Simulation summary

[r2SCAN linear response, mean field] NiO2Pt (space group R-3m, #166), transition: Curie: mean-field Curie temperature by linear response = 496 K
[r2SCAN linear response, mean field] Sr2CrRuO6 (space group R-3), transition: Curie: mean-field Curie temperature by linear response = 795 K
[PBE linear response, mean field] LuMnNi4 (space group F-43m, #216), transition: Curie: mean-field Curie temperature by linear response = 349 K
[r2SCAN linear response, mean field] MnFeGaO4 (space group Imma), transition: Curie: mean-field Curie temperature by linear response = 675 K
[r2SCAN linear response, mean field] orthorhombic MnNiSi, transition: Curie: mean-field Curie temperature by linear response = 1168 K
[PBE linear response, mean field] Y2FeGa6 (space group Fm-3m), transition: Curie: mean-field Curie temperature by linear response = 232 K
[r2SCAN+U linear response] Fe2MnO4 (space group Imma, #74), transition: Curie: mean-field Curie temperature by linear response = 913 K, Curie-Weiss temperature by linear response = -1028 K, magnon bandwidth by linear response = 159 meV, spin-wave stiffness by linear response = 523 meV Å² [experimental value: Fe2MnO4 (spinel, Fd-3m): Curie-Weiss temperature 580 K (polycrystal, magnetic susceptibility)]
[r2SCAN linear response] PrMnCo4 (space group P-6m2), transition: Curie: mean-field Curie temperature by linear response = 2024 K, Curie-Weiss temperature by linear response = 1687 K, magnon bandwidth by linear response = 1089 meV, spin-wave stiffness by linear response = 640 meV Å²
[r2SCAN linear response, mean field] CrFeO3 (space group R-3, #148), transition: Curie: mean-field Curie temperature by linear response = 642 K
[PBE+U linear response, mean field] CuF6Fe (space group P21/c, #14), transition: Curie: mean-field Curie temperature by linear response = 788 K
[PBE linear response, mean field] ferrite (Fe), transition: Curie: mean-field Curie temperature by linear response = 1001 K
[r2SCAN linear response] LiMnNiSi (space group F-43m, #216), transition: Curie: mean-field Curie temperature by linear response = 1664 K, Curie-Weiss temperature by linear response = 1664 K, magnon bandwidth by linear response = 266 meV